Crystal & Space group & Theory & Remark & Energy of mixing from KLaSSe and KLaSTe in the R3m structure [meV/atom] \\
\hline
K$_{3}$La$_{3}$S$_{3}$TeSe$_{2}$ & Cm & HSE & doubtful: it includes the strain energy of another functional's geometry & 3.902 \\